First-principles data

Calculations on a B atom (in B2H6; bonded to 4 H) of reacted B2H6 (rearranged) on clean Si(100)-p(2×2) with buckled dimers (surface coverage 0.85 nm⁻²) with r²SCAN+rVV10 (remark: other products may be lower) yield a shortest B–H bond length of 1.19 Å, a max. B-H bond distance of 1.33 Å and a vertical distance above the highest heavy atom of the adsorbate-free surface of 2.0 Å.